Simulation summary

1. L12 MnPt3 (space group Pm-3m): DFT (r2SCAN) compression modulus 229 GPa
2. Zr2TiO6 (space group Pbcn): DFT (r2SCAN) net magnetization 0.00 μB per atom
3. FeInHf2O6 (space group P-1): r2SCAN+U (remark: the magnetic order is undecided) net magnetization 0.40 μB per atom
4. V-phase Ti4Ni4Si7: DFT (r2SCAN) compression modulus 184 GPa
5. (110) Y2Be2ZrO7 surface (space group C2/c): DFT (r2SCAN) ionisation energy 5.88 eV
6. KCo3Ru4O12 (space group P-1), spin polarization neglected: DFT (r2SCAN) ρ 6.31 g cm⁻³, E_coh 4.81 eV per atom, DOS(EF) 0.631 per eV per atom
7. Ca3Ag4Si3 (space group Amm2): DFT (r2SCAN) ρ 5.22 g cm⁻³, energy relative to the most stable decomposition products 25 meV per atom, E_coh 3.55 eV per atom, DOS(EF) 0.29 per eV per atom
8. LiLu2TaO6 (space group Pmn2_1): an optimally tuned hybrid (PBE-based) tuned short-range Hartree–Fock exchange fraction 28.0 %, quadratic spread of the Wannier function used to tune the functional 1.08 Å²
9. SrZrSi (space group P4/nmm): DFT (r2SCAN) ρ 4.25 g cm⁻³, energy relative to the most stable decomposition products 206 meV per atom, E_coh 4.52 eV per atom, DOS(EF) 0.78 per eV per atom
10. LiPb4MnTa5S11 (space group P3m1): r2SCAN+rVV10 highest magnetic moment on any atom 3.85 μB, net magnetization 0.00 T, abs((N_↑ − N_↓)/(N_↑ + N_↓)) at EF 0.00 %, energy gain of the FM state over the most stable alternative spin configuration -257 meV per magnetic atom
11. Lu2RuO6 (space group I4/mmm): DFT (r2SCAN) theoretical VBM–CBM gap 0.00 eV
12. arsenopyrite-type FeAsTe: DFT (r2SCAN) ρ 7.98 g cm⁻³, energy relative to the most stable decomposition products -4 meV per atom, E_coh 3.38 eV per atom; vs lab value: density 7.98 g/cm³ (arsenopyrite type, 298 K, X-ray density)